formula; space group; method; result
Au2 In7 Na1 Rh2; Cmm2, no. 35; r²SCAN; "mass per unit volume 8.74 g/cc; energy relative to the most stable decomposition products 85 meV/atom; cohesion energy 3.29 eV atom⁻¹; D(EF) 0.47 per eV per atom"
WRe5Ga6Si6; Pmm2; r²SCAN; mean atomic volume 13.7 A^3/atom
Mo2 O36 Ru1 Sb1 Sc17; P1, no. 1; r²SCAN; B0 183 GPa
N12 Ni11 Po1 Zr36; Pm, no. 6; r²SCAN; "mass per unit volume 7.26 g/cc; energy relative to the most stable decomposition products 26 meV/atom; cohesion energy 6.29 eV atom⁻¹; D(EF) 0.51 per eV per atom"
Cu5 S7 Sn2(112) surface; C2, no. 5; r²SCAN; r2SCAN-calculated energy of nondissociative adsorption of H₂O -0.38 eV
Bi3 Ge1 Mo1 O12 V1; P1, no. 1; r²SCAN; "mass per unit volume 7.12 g/cc; cohesion energy 4.92 eV atom⁻¹"
Ga2 Ge2 Se16 Sr6 Zn3; I2₁3, no. 199; r2SCAN+rVV10; mean atomic volume 26.4 A^3/atom
Mg2 Pt3 Sc2; I4/mmm, no. 139; r²SCAN; magnetic moment 0.00 μB per atom
N6 Sc1 Ta3; C2/m, no. 12; r²SCAN; "mass per unit volume 8.26 g/cc; energy relative to the most stable decomposition products 104 meV/atom; cohesion energy 7.01 eV atom⁻¹"
Mg4 O5 V1; R3̄m, no. 166; r²SCAN; magnetic moment 0.00 μB per atom
Ba3SrTi6HO13; Cmmm; r²SCAN; formation energy from the elements -3.08 eV atom⁻¹
Ir1 Mo1 Pt14 S16; Cm, no. 8; r²SCAN; mean atomic volume 17.3 A^3/atom
Ag2 Zn2 Zr3; I4/mmm, no. 139; r²SCAN; formation energy from the elements -0.20 eV atom⁻¹
Be2 C3 Ti2; R3̄m, no. 166; r²SCAN; B0 242 GPa
Ag2 Hf1 O3; C2/m, no. 12; HSE; "calculated minimum direct band gap 2.77 eV; calculated band-gap energy (incl. SOC) 2.68 eV"
Mg3Al4O9; P-1; HSE; magnetic moment 0.00 μB per atom